Calculated properties

the aqueous cleavage of the Ge-O bond of Ge(GeH3)3-OH (a cluster model of germanium) by water, 3 further explicit waters, in pure water, associative path by ωB97M-V/SMD//B3LYP-D4 (remark: this method missed its lab check) → electronic energy change on forming the reactant complex from the isolated reactants -36.4 kJ mol⁻¹, Eel(TS1) − Eel(separated reactants) for Ge–O bond formation with 2 H transfers 62.3 kJ mol⁻¹, ΔEel(separated reactants → intermediate adduct) 59.3 kJ mol⁻¹, electronic energy of transition state 2, where the germanium–oxygen bond breaks and 2 hydrogen transfers occur, relative to infinitely separated reactants 60.0 kJ mol⁻¹, electronic energy ΔE of the product complex referenced to the free reactants -36.3 kJ mol⁻¹
bare (111) surface of cubic bixbyite Y₂O₃, C atom (in C5HF6O2; bonded to H and 2 C) of reacted hexafluoroacetylacetone (enol) (split into C5HF6O2 (on Y) and H (on O)), surface concentration Γ = 0.52 nm⁻² by r²SCAN on r²SCAN+rVV10 geometries (remark: other products may be lower) → Bader charge on C in the ground state 0.04 e
thermal ALD of Ni on Ni(111) from Ni(Me-amd)2, then O3, doses: 10 Pa for 2 s then 100 Pa for 10 s, with 5 s purges, Me-amd: N,N'-dimethylacetamidinate by a mean-field microkinetic model on RPBE//rev-vdW-DF2 (worse than guessing on published processes) (remark: this model missed its lab check; the growth of metal is probably false, as such processes give oxides; the model has no sink for the precursor's carbon, so any that stays limits growth; saturation is unsure, as dense layers rebuild the surface; no growth of Ni; that may be false, as this functional puts deposition too far uphill) → net Ni growth per cycle at 300 °C 0.00 atoms/nm², net Ni growth per cycle at 400 °C 0.00 atoms/nm²
argutite (GeO₂), Ru at the Ge position, charge +1, spin 3/2, about D2h symmetry, nucleus: O with 3 Ge at 1.88 to 1.91 Å, 3.92 Å from the atom with the most spin, mean of 8 alike by HSE06 → ¹⁷O A_iso -0.47 MHz, ¹⁷O anisotropic HFCC A_aniso (A∥ = A_iso + 2A_aniso) -0.38 MHz, nuclear quadrupole coupling constant of ¹⁷O 8.00 MHz, EFG asymmetry parameter η 0.11, atomic spin population (Voronoi partitioning) 0.004 electrons, Np↑ − Np↓ in the atom's PAW sphere 0.003 electrons
a C dangling bond (backed by three C) near the interface of SiO2 on diamond(111), 0.9 Å into the diamond from interface 1 by r2SCAN (remark: one site in one model; the same calculation in HSE06 failed its lab check on Si and SiC) → disproportionation energy U_eff for 2 D^q → D^(q+1) + D^(q−1), q = 0 3.07 eV
a-InZnO (In:Zn = 1:2), O atom (bonded to 2 In and 2 Zn; 2.97 Å from the defect) at an O vacancy holding one H (charge +1; as H on metal; the missing O was bonded to 2 In and 2 Zn; nearest metals Zn at 2.0 Å, In at 2.1 Å, Zn at 2.1 Å, In at 2.5 Å and Zn at 2.9 Å) by r2SCAN (remark: not checked against measurements; a learned potential made the glass; without the cell's charged background, about 0.2 eV higher per unit of positive charge; with the core hole its sign may differ) → initial-state oxygen 1s core-electron binding energy minus its mean value in the film without defects -0.01 eV, initial-state O 1s core-level shift (CLS) from the same atom's binding energy in the pristine structure 0.04 eV
m-HfO₂, O interstitial adjacent to Zr at the Hf position, charge +1, spin 1/2, about C1 symmetry, nucleus: O with 1 O at 1.37 Å, 2 Hf at 2.17 to 2.34 Å and 1 Zr at 2.29 Å, 1.37 Å from the atom with the most spin by HSE06 (remark: this charge is never the stable one) → Np↑ − Np↓ in the atom's PAW sphere 0.118 electrons
gas-phase dissociative electron attachment e⁻ + Hdmamp → (CH3)2NCH2C(CH3)2 + OH⁻, parent molecule: 1-dimethylamino-2-methyl-2-propanol by CCSD(T)//ωB97X-D3(BJ) (remark: not checked against measurements) → thermodynamic threshold energy at 0 K 2.29 eV
TaC (#225), free-standing 1.74 nm thick (110) film, 11-layer slab by RPBE on rescaled r²SCAN geometries → density of states at the Fermi level 0.365 states/(eV atom)
diamond cubic Si, I on a lattice site, charge state +2, 1 unpaired electron, free-carrier scattering neglected, defect concentration 1 × 10²⁰ cm⁻³ by HSE06 (partly with r²SCAN force constants) + T-matrix and Boltzmann transport (remark: the same calculation in r2SCAN missed its lab check on dopants that give free carriers; leaves out scattering by the defect's spin or reorientation; from a small supercell, whose images affect the defect strongly) → phonon thermal conductivity at 300 K with the defect's mass mismatch but unchanged force constants 77.1 W/mK, κ_lat at 300 K with the defect modeled as a pure force-constant perturbation 74.3 W/mK
Si(110) with a SiO₂ interlayer beneath HfO₂, Si dangling bond (backed by three Si, a centre of the Pb family) near the interface, 0.8 Å into the Si from interface 4, the lower (110) face of Si against SiO2, total charge 0, reaction: Si• + H2 → Si-H + H by r2SCAN (remark: one path at one site in one model; the same calculation in HSE06 missed its lab check) → asymptotic reaction energy (separated reactants to separated products) 1.28 eV
luzonite-type Ga₃AlAs₄, Cr at the Ga position, chemically ordered alloy, elemental reservoirs (Δμi = 0 for all species) by HSE06 (remark: a hybrid suits this metal reservoir poorly; not checked against measurements) → ΔHf (EF = E_VBM + Eg/2) 1.35 eV, equilibrium charge state for a mid-gap Fermi level -1 e, ΔEf(q = +1) with the Fermi energy at the VBM 1.36 eV, ΔEf(q = 0) with the Fermi energy at the VBM 1.51 eV, ΔEf(q = -1) with the Fermi energy at the VBM 2.19 eV
Si dangling bond (backed by three C) with added O near the interface of nitrided SiO2 on the polar faces of 4H-SiC, 0.7 Å into 4H-SiC from interface 1, Si face (0001) of 4H-SiC against nitrided SiO₂ by HSE06 (remark: one site in one model; the site was built around H, so may be tight; a lower structure may be missing; not checked against measurements) → binding energy Eb referenced to an isolated O atom, positive for a bound state, with the defect charge unchanged at 0 4.74 eV
amorphous In-Zn oxide (In:Zn = 1:5), O atom (bonded to 2 In and 2 Zn; 2.90 Å from the defect) at an O vacancy holding one H (charge +1; as H on metal; the missing O was bonded to 4 Zn; nearest metals Zn at 1.9 Å, Zn at 2.0 Å, Zn at 2.0 Å, Zn at 2.6 Å and In at 3.0 Å) by HSE06 on r²SCAN geometries (remark: such values missed their lab check; a learned potential made the glass; the sign means little, as η is near 1) → ¹⁷O QCC (C_Q) 2.16 MHz
Sc(MeCp)3 adsorbed on Al/Sc-terminated Al3Sc(111) precovered with 6.9 H per nm², 2.03 nm² surface supercell by RPBE//rev-vdW-DF2 (remark: the same calculation in rev-vdW-DF2 missed its lab check on clean surfaces; the surface itself rearranges; the search may have missed a lower arrangement of the layer) → adsorbate binding energy (negative = attractive) 0.14 eV, ΔE_ads relative to the clean surface (positive = weaker adsorption) 0.28 eV
rutile cell of 16 TiO₂ formula units in which 1 Zn and 2 Ta occupy Ti sites, space group Cm, lowest-energy configuration sampled, fully relaxed at zero pressure by HSE06 on r²SCAN+rVV10 geometries (remark: not checked against measurements; the rutile cell can't hold a distortion that may lower it) → calculated band gap 3.43 eV
the reaction HCl* → Cl* + H* on Si-terminated IrSi(011) (axes b < a < c) precovered with 12.7 F per nm², 1.57 nm² cell by RPBE//rev-vdW-DF2 (remark: the layer has a lower arrangement that the search missed; the surface itself rearranges; counts from the reactant's rearranged layer; the search may have missed a lower arrangement of the layer; may include a further rebuilding of the surface; the layer is metastable; only an estimate, as no saddle converged) → TS energy shift, covered minus clean surface, gas-referenced 0.46 eV
Bi adatom/4H-SiC(0001):H (one H on each outermost Si), adsorbed without reacting with the surface by HSE06+D3(BJ)//r²SCAN+rVV10 (remark: the same calculation in r2SCAN+rVV10 missed its lab check; rests on an intact structure that is metastable against reacting with the surface) → adsorption energy relative to the isolated gas-phase atom (positive = exothermic) 0.30 eV
perovskite SrTiO₃ with 4 Sr replaced by Bi and 4 Ti by Sc in a supercell of 8 formula units, one quasirandom cell, stress-free, Cc space group, pseudocubic axes ordered a ≤ b ≤ c, monodomain, 0 K, strain fixed by r²SCAN+rVV10 with PBEsol's Born charges and ε∞ (remark: this method missed its lab check; the cell is polar, so this may be a frozen ferroelectric's response; omits the quantum motion that keeps real SrTiO3 non-polar) → min. principal dielectric constant (static) 25.8, intermediate principal component of the diagonalized static dielectric tensor 40.8, largest principal static dielectric constant 66.0
short-circuited metal-insulator-metal stack (metal: Pt(111), insulator: wurtzite Al₀.₆₇Sc₀.₃₃N(0001)), 8 cation planes thick, ordered alloy with zigzag chains of the rarer cation, fcc Pt strained to fit the film, abrupt single-domain model, polarized from bottom to top, with one N vacancy in the layer of cation plane 7 from the bottom, one per 55 Å², neutral cell, planes counted from the interface that the polarization points away from by r²SCAN+rVV10 (remark: not checked against measurements) → out-of-plane polar offset Δz(cation–anion) at cation plane 1 0.42 angstrom, out-of-plane polar offset Δz(cation–anion) at cation plane 2 0.49 angstrom, out-of-plane polar offset Δz(cation–anion) at cation plane 3 0.49 angstrom, out-of-plane polar offset Δz(cation–anion) at cation plane 4 0.49 angstrom, out-of-plane polar offset Δz(cation–anion) at cation plane 5 0.48 angstrom, out-of-plane polar offset Δz(cation–anion) at cation plane 6 0.48 angstrom
gaseous Mn(allyl)2, name: bis(allyl)manganese by G0W0@ωB97X-D3(BJ)//ωB97X-D3(BJ) (remark: not checked against measurements; a ground state's spin is unsure) → ionization energy of occupied level 1, counted from the highest, degenerate levels grouped 6.2 eV, ionization energy of occupied level 2, counted from the highest, degenerate levels grouped 7.8 eV, ionization energy of occupied level 3, counted from the highest, degenerate levels grouped 8.1 eV, ionization energy of occupied level 4, counted from the highest, degenerate levels grouped 8.3 eV, ionization energy of occupied level 5, counted from the highest, degenerate levels grouped 8.4 eV, ionization energy of occupied level 6, counted from the highest, degenerate levels grouped 9.1 eV
α-quartz SiO₂ (#154), Cu interstitial adjacent to Sn at the Si position, charge +2, spin 1/2, about C1 symmetry, nucleus: Cu with 4 O at 1.87 to 2.22 Å, part of the defect and with the most spin by HSE06 → atomic spin population (Voronoi partitioning) 0.782 electrons, s-projected spin magnetization within the atom's PAW sphere 0.021 electrons, Np↑ − Np↓ in the atom's PAW sphere -0.001 electrons, d contribution to the site's PAW-sphere spin magnetisation 0.763 electrons
Si₂N₂O (#36), P at the Si position, spin magnetic moments of 1 and 0 μB in charge states 0 and -1, respectively by r2SCAN (remark: one charge is never the lowest (negative U); it has rearranged away from the named sites; one vibration describes it poorly; such values missed their lab check) → mean number of phonons emitted (Huang–Rhys factor) on relaxing in charge state 0 from the charge -1 geometry 40, effective phonon frequency ħΩ for charge state 0 in the 0/-1 configuration coordinate diagram 55 meV, mean number of phonons emitted (Huang–Rhys factor) on relaxing in charge state -1 from the charge 0 geometry 53, effective phonon frequency ħΩ for charge state -1 in the 0/-1 configuration coordinate diagram 41 meV, PL band width W(0 K) for hole capture by the -1 state 0.46 eV
a-Nb₂O₅, reaction Nb-O + HCl → Nb-Cl + H-O of one molecule with one Nb-O bond, scission of one 1.87 Å bond chosen for its low-energy product, with 5 O around the attacked niobium and 2 Nb subtending 111° at the leaving oxygen by PBE0-D3(BJ) on r²SCAN+rVV10 geometries (remark: a learned potential made the glass) → calculated Γ-point band gap of the cell before the molecule is introduced 4.87 eV